First-principles data

Formula & Symmetry & Case & Method & Remark & Result \\
\hline
a-InGaZnO (In:Ga:Zn = 3:1:2) & - & O atom (bonded to 3 In and 1 Zn; 3.89 Å from the defect) at interstitial H (charge -1; as H on metal; nearest metals Zn at 1.7 Å, In at 1.8 Å, In at 2.8 Å, In at 2.8 Å and Ga at 3.4 Å) & r²SCAN & such values missed their lab check; a learned potential made the glass; usually not the lowest form at this charge & ¹⁷O quadrupole coupling C_Q (eQV_zz/h) -2.14 MHz; η_Q 0.70 \\
(10-10) face of bare ruthenium & - & ordered monolayer of the thiol C8H18S (R-SH → RS* + ½ H2, R = octyl), 2-molecule cell, 3.49 molecules/nm² & rev-vdW-DF2 & - & tail gauche bond count 0 per cell; ⟨N_bonds⟩ (molecule–surface) 2 per molecule; mean molecule–substrate sulfur–ruthenium bond distance 2.35 Å \\
Rh & No. 225 & crystal surface cut parallel to the (5 5 -1) plane, non-reconstructed, misoriented from the (110) plane & LDA on rescaled PBEsol geometries & not checked against measurements & work function 5.0 eV \\
reaction Ru(dmbd)(CO)3* → Ru(CH3C(CH2)C(CH2)CH2)(CO)3* + H* on Al-terminated RuAl(100) precovered with 4.3 C2H5 per nm² & - & 1.61 nm² cell, dmbd: 2,3-dimethylbutadiene & harmonic transition-state theory on optB88-vdW//rev-vdW-DF2 & the same calculation in rev-vdW-DF2 missed its lab check on clean surfaces' barriers; may be too fast, as any rise to the separated fragments isn't counted & log10(k_f/s⁻¹) at 200 °C -5.4; log10(k_f/s⁻¹) at 300 °C -2.6; log10(k_f/s⁻¹) at 400 °C -0.7; log10 of the reactive sticking coefficient at 300 °C, neglecting site blocking by the layer -14.0 \\
solid Zn4(C5H9O2)4(Et)4 (C5H9O2 has SMILES [O-]CC1CCCO1) & - & molecular crystal, space group I41/a, 2 formula units per primitive cell & r2SCAN-D4//rev-vdW-DF2 & the same calculation in rev-vdW-DF2 missed its lab check on differences between like compounds; melting and decomposition are ignored; this method overstates metal-organics' vapor pressures, on average over tenfold & log10(p_vap/Pa) at 25 °C -8.1; log10(p_vap/Pa) at 175 °C 0.7; log10(p_vap/Pa) at 225 °C 2.6; log10(p_vap/Pa) at 275 °C 4.2; subl. temp. (VP = 1 mmHg) 484 K \\
β-phase Ga2O3(010) surface after hydroxylation, with areal densities of 5.8 nm⁻² for terminal OH and 5.8 nm⁻² for bridging OH & - & reaction O-H* + In(NMe2)3 → O-In(NMe2)2* + HNMe2 (first ligand exchange), A = 1.37 nm² per surface cell & r2SCAN+rVV10 & this method missed its lab check on barriers; a barrierless path may exist; a more strongly bound state lies off this path & energy barrier measured from the adsorbed state 0.37 eV \\
interfacial diffusion of Al at the Mo(110)/β-Si3N4(0001) coincidence interface & - & 15:2 coincidence cell, rotation angle 19.5°, Si3N4 strained by 3.6% and 1.5% & r²SCAN & this method missed its lab check; an idealized interface & vacancy-mediated migration barrier of substitutional Al on Mo sites along [-111], as an Al–vacancy pair 2.77 eV; vacancy-mediated migration barrier of substitutional Al on Mo sites along [1-12], as an Al–vacancy pair 2.77 eV; Al interstitial/interstitialcy migration energy, [-111] direction 3.06 eV; Al interstitial/interstitialcy migration energy, [1-12] direction 2.76 eV \\
aqueous cleavage of the Y-O bond of Y(OH)2(H2O)-OSi(OH)3 (a cluster model of a silicate of Y) by water & - & hydrolytic cleavage in neat water with 3 additional explicit waters & PBE0-D3(BJ)/SMD//B3LYP-D4 & this method missed its lab check; includes the metal's uptake of water; the metal may hold too few waters; forms with a further bridge, which can be much lower, were left out & activation free energy ΔG‡ for breaking the Y-O bond at 25 °C (referenced to infinitely separated reactants) -6.4 kJ mol⁻¹ \\
2D SiS (monolayer, SnS prototype) & - & paraelectric phase, on the ferroelectric lattice & r2SCAN+rVV10 & not checked against measurements; the gap closes away from the polar form, so it's sensitive to the k-mesh; the gap closes, so it's sensitive to the k-mesh & total energy minus that of the polar form 1507.11 meV per 4-atom cell \\
MoS2 & - & Mo recoil, 2H phase, S coordination 6, 150 atoms, 0 K, r2SCAN+rVV10 a and c, Miller-Bravais recoil direction [0.69 0.31 -1 -0.51], 31° from the nearest bond, impact parameter 1.2 Å relative to the S atom 2.1 Å ahead, one trajectory, recoil energy 22.6 eV & r²SCAN & not checked against measurements & trajectory's peak potential energy above that of the defect-free crystal 17.63 eV \\
bixbyite In2O3 & No. 206 & Si_In-O_i, charge +1, C1 symmetry, local vibrational mode: the highest of 5 found about its light atoms, mainly a stretch of O-O & r²SCAN & - & mode kinetic energy fraction on the defect O 0.59; fraction of the mode's kinetic energy on one O atom 1.47 Å from the defect O atom 0.34; mode kinetic energy fraction on the defect Si 0.06; angle of the mode eigenvector to a ⟨111⟩ axis at the defect's oxygen atom 5 deg \\
Mo3Al & No. 223 & diffusion of interstitial phosphorus & RPBE + harmonic transition-state theory on rescaled r2SCAN geometries and vibrations & not checked against measurements; most of the impurity would be trapped at vacancies, so a measured diffusivity would be lower & log₁₀[D(100 °C)/(m² s⁻¹)] -9.6; log₁₀[D(400 °C)/(m² s⁻¹)] -8.3; log₁₀[D(800 °C)/(m² s⁻¹)] -7.8; apparent activation energy of the diffusion coefficient at 400 °C 0.21 eV; log10 of the diffusion pre-exponential factor D_0 (m²/s) at 400 °C -6.8 \\
homogeneous gas reaction in which SiH2(CH3)2 and AlH3 swap ligands to yield SiH3CH3 and AlH2(CH3) & - & - & r2SCAN-D4//ωB97X-D3(BJ) & not checked against measurements & heat of reaction ΔH at 298 K -3.0 kJ mol⁻¹ \\
monoclinic (P21/c) HfO2 with Na on 6.25% of the cation sites and compensating vacancies on 4.69% of the O sites & - & stress-free, one quasi-random Hf30Na2O61 cell & r²SCAN & not checked against measurements & relative energy with respect to the ferroelectric Pca2_1 phase -49.5 meV per formula unit \\
breaking of the Sc-O bond in a cluster model of Sc2O3, ScF2(H2O)-OSc(OH)2(H2O), on reaction with HF2⁻ in the aqueous phase & - & 3 extra explicit H2O, [etchant] = 1 M, incoming ligand coordinates to the metal first & PBE0-D3(BJ)/SMD//B3LYP-D4 & this method missed its lab check; includes the metal's uptake of water; the metal may hold too few waters; forms with a further bridge, which can be much lower, were left out & relative Gibbs energy of IM3 (bond unbroken, new non-aqua ligand on the metal center, separated reactants = 0, 25 °C) -91.6 kJ mol⁻¹; G(TS4) − G(separated reactants) for Sc-O cleavage at 25 °C -82.4 kJ mol⁻¹; ΔG_PC relative to isolated reactants (T = 25 °C) -103.8 kJ mol⁻¹ \\
Mo & Im-3m & solute Pb on the (110) surface, unreconstructed, with the step along [1-11], on the vicinal (5 4 -1) surface with terraces 11.5 Å wide, one Pb per 8.1 Å of step, with Pb attached to the step as an adatom & GGA-PBEsol & converged only to about 0.04 eV & work function change relative to the clean surface 0.01 eV \\